First-principles data

Crystal  Space group  Functional  Result
RbCr3Se3  P63/m, No. 176  DFT-r2SCAN  electron mass (in the ab plane) 6.4 m_e; electron mass (along c) 0.41 m_e
SrBiVO5  P-1  DFT-r2SCAN  electron mass (at 24° from [101]) 1.9 m_e; electron mass (at 22° from [110]) 4.1 m_e; electron mass (at 14° from [1−1−1]) 9.7 m_e
hexagonal Y2O2S  P-3m1  DFT-r2SCAN  electron mass (in the ab plane) 0.64 m_e; electron mass (along c) 0.87 m_e
Li2BaV2O7  R32, No. 155  DFT-r2SCAN  electron mass (in the ab plane) 7.0 m_e; electron mass (along c) 2.4 m_e
Ag2CdSiSe2S2  C2, No. 5  DFT-r2SCAN  electron mass (along b) 0.17 m_e; electron mass (at 10° from c) 0.18 m_e; electron mass (at 10° from the normal to the bc plane) 0.21 m_e
Cs2NbI4Br2  I4/mmm, No. 139  r²SCAN+rVV10  electron mass (in the ab plane) 2.0 m_e; electron mass (along c) 1.3 m_e
C7H9NO  Pc, No. 7  r²SCAN+rVV10  electron mass (at 8° from the normal to the bc plane) 3.2 m_e; electron mass (at 8° from c) 5.1 m_e; electron mass (along b) 5.2 m_e
Sr2YNpO6  P21/c  DFT-r2SCAN  electron mass (along b) 24 m_e; electron mass (at 2° from c) 27 m_e